A C atom (in C9H17N2O3Ti; bonded to H, 2 C and Ti) of the adsorbed product of the step O-Ti(C5H5)(NMe2)2* + O3 → O-Ti(NMe2)2(C5H5O3)* (earlier: TiCp(NMe2)3 binds at O-H and loses NMe2 as HNMe2) on α-cristobalite SiO₂ (101) with silanol number αOH = 4.9 nm⁻² (single silanols) (coverage 0.61 per nm²) was studied in r2SCAN ΔSCF on r2SCAN+rVV10 geometries (remark: its lab check passed, but had no case like this; the product may have lower forms), where its core-level C 1s binding energy (from the vacuum level of the adsorbate-free surface, calibrated to one measured line) equals 289.44 eV.

Within PBEsol ΔSCF on r2SCAN+rVV10 geometries, a C atom (in C3H9Si; bonded to 3 H and Si; one of 3 alike) of reacted SiMe3F (split into C3H9Si (on O) and F (on Hf)) on bare (-111) surface of monoclinic HfO₂ (coverage 0.76 per nm²) (remark: its lab check passed, but had no case like this; other products may be lower) is found to have a core-level C 1s binding energy (from the vacuum level of the adsorbate-free surface, calibrated to one measured line) of 289.29 eV.

A C atom (in C2H5Zn; bonded to 2 H, C and Zn) of the adsorbed product of the step O-H* + ZnEt2 → O-ZnEt* + C2H6 on amorphous Al2O3 with 7.2 OH per nm² (coverage 0.90 per nm²) was studied in PBEsol ΔSCF on r2SCAN+rVV10 geometries (remark: its lab check passed, but had no case like this; one small patch, and a learned potential made the glass; the surface is metastable, as it has a lower form; the product may have lower forms), where its core-level C 1s binding energy (from the vacuum level of the adsorbate-free surface, calibrated to one measured line) equals 289.48 eV.